[vdW-DF2] HCOOH adsorbed on Co(0001), with a full layer of H in fcc hollows, coverage 1.19 per nm², reacted: CH3O2 (with H from the surface, on Co) (remark: not checked against measurements; other products may be lower): adsorption energy with surface reaction, referenced to the gas-phase molecule (exothermic negative) = -0.01 eV
[RPBE-D3//r2SCAN+rVV10] 1,3-dimethylimidazol-2-ylidene adsorbed on Si(100)-(2×1), with one OH and one H on each dimer, and every OH on the same side of the row, coverage 0.85 per nm², reacted: C5H9N2 (with H from the surface, unbound) (remark: not checked against measurements; other products may be lower): adsorption energy with surface reaction, referenced to the gas-phase molecule (exothermic negative) = -1.20 eV
[rev-vdW-DF2//r2SCAN+rVV10] phenol adsorbed on hydroxylated monoclinic ZrO2(-111), with 4.5 bridging OH per nm², coverage 0.75 per nm², reacted: split into C6H5O (on Zr) and H (on O), 1 O-H bond opened (remark: not checked against measurements; other products may be lower): adsorption energy with surface reaction, referenced to the gas-phase molecule (exothermic negative) = -1.65 eV
[ωB97M-V//r2SCAN+rVV10] acetylacetone (enol) adsorbed on bare β-Si3N4(0001), coverage 0.67 per nm², reacted: split into C5H7O2 (on N and Si) and H (on N), 1 O-H bond opened (remark: not checked against measurements; the surface is metastable, as it has a lower form; other products may be lower): adsorption energy with surface reaction, referenced to the gas-phase molecule (exothermic negative) = -7.87 eV
[r2SCAN+rVV10] Si₂Cl₆ on clean monoclinic HfO₂(-111), coverage 0.76 per nm², reacted: split into Si2Cl4 (on Hf and O) and 2 × Cl (on Hf), 2 Si-Cl bonds opened (remark: not checked against measurements; other products may be lower): adsorption energy with surface reaction, referenced to the gas-phase molecule (exothermic negative) = -4.22 eV
[r2SCAN+rVV10] MoCl₅ adsorbed on the clean C54 TiSi₂(001) surface, coverage 0.64 per nm², reacted: split into MoCl3 (on Si and Ti) and 2 × Cl (on Ti), 2 Mo-Cl bonds opened (remark: not checked against measurements; the thin slab distorts; the surface is metastable, as it has a lower form; other products may be lower): adsorption energy with surface reaction, referenced to the gas-phase molecule (exothermic negative) = -8.09 eV
[RPBE-D3//r2SCAN+rVV10] AlCl3 adsorbed on fluorinated rutile SnO2(110), with 4.7 terminal F and 4.7 bridging F per nm², coverage 0.78 per nm², reacted: split into AlFCl2 (with F from the surface, on F) and Cl (on Sn), 1 Al-Cl bond opened (remark: not checked against measurements; depends on the slab's thickness; counts from the monomer, though the vapour can be largely dimers; other products may be lower): adsorption energy with surface reaction, referenced to the gas-phase molecule (exothermic negative) = -1.45 eV
[vdW-DF2] ZnMe2 adsorbed on Ir(111), with a quarter layer of O in fcc hollows (2×2), coverage 0.98 per nm², reacted: split into ZnCH3 (on Ir) and CH3 (on Ir), 1 Zn-C bond opened (remark: not checked against measurements): adsorption energy with surface reaction, referenced to the gas-phase molecule (exothermic negative) = -1.44 eV
[rev-vdW-DF2//r2SCAN+rVV10] HNEtMe adsorbed on α-quartz SiO2(0001) with 9.7 geminal silanols per nm², coverage 0.70 per nm², reacted: C3H10N (with H from the surface, unbound) (remark: the same calculation in r2SCAN+rVV10 missed its lab check; other products may be lower): adsorption energy with surface reaction, referenced to the gas-phase molecule (exothermic negative) = -0.92 eV
[rev-vdW-DF2//r2SCAN+rVV10] HCl adsorbed on amorphous InGaZnO4 with 6.9 OH per nm², coverage 0.86 per nm², reacted: split into Cl (on In) and H (on O), 1 Cl-H bond opened (remark: not checked against measurements; one small patch, and a learned potential made the glass; the surface is metastable, as it has a lower form; other products may be lower): adsorption energy with surface reaction, referenced to the gas-phase molecule (exothermic negative) = -1.40 eV
[HSE06-D3//r2SCAN+rVV10] O₂ on Cl-terminated Si₀.₅Ge₀.₅(100)-(2×1), with one Cl per dimer atom, coverage 0.82 per nm², reacted: split into 2 × O (on Si), 1 O-O bond opened (remark: not checked against measurements; one random arrangement of the alloy; other products may be lower): adsorption energy with surface reaction, referenced to the gas-phase molecule (exothermic negative) = -7.19 eV
[r2SCAN+rVV10] SiH₂I₂ on Ru(0001) precovered with 0.25 ML O in hcp sites, (2×2) cell, coverage 0.99 per nm², reacted: split into SiHI (on O and Ru), H (on Ru) and I (on Ru), 1 Si-H and 1 I-Si bonds opened (remark: not checked against measurements; other products may be lower): adsorption energy with surface reaction, referenced to the gas-phase molecule (exothermic negative) = -4.00 eV
[rev-vdW-DF2] Mo(NtBu)2(NMe2)2 adsorbed on bare W(110), coverage 0.67 per nm², reacted: split into MoC10H24N3 (on W) and C2H6N (on W), 1 Mo-N bond opened (remark: the same calculation in r2SCAN+rVV10 missed its lab check; other products may be lower): adsorption energy with surface reaction, referenced to the gas-phase molecule (exothermic negative) = -4.88 eV
[r2SCAN+rVV10] HBr adsorbed on bare Ti(0001), coverage 0.84 per nm², reacted: split into Br (on Ti) and H (on Ti), 1 Br-H bond opened (remark: this method missed its lab check; the slab's magnetism is unchecked; the slab's magnetism is probably much exaggerated; other products may be lower): adsorption energy with surface reaction, referenced to the gas-phase molecule (exothermic negative) = -4.22 eV
[rev-vdW-DF2//r2SCAN+rVV10] Si(OEt)4 adsorbed on bare rutile TiO2(110), coverage 0.87 per nm², reacted: split into SiC6H15O3 (on O and Ti) and C2H5O (on Ti), 1 Si-O bond opened (remark: not checked against measurements; depends on the slab's thickness; other products may be lower): adsorption energy with surface reaction, referenced to the gas-phase molecule (exothermic negative) = -2.45 eV
[r2SCAN+rVV10] SiH2I2 adsorbed on bare α-Al2O3(0001), coverage 0.73 per nm², reacted: split into SiH (on O), H (on Al) and 2 × I (on Al), 1 Si-H and 2 I-Si bonds opened (remark: not checked against measurements; other products may be lower): adsorption energy with surface reaction, referenced to the gas-phase molecule (exothermic negative) = -5.33 eV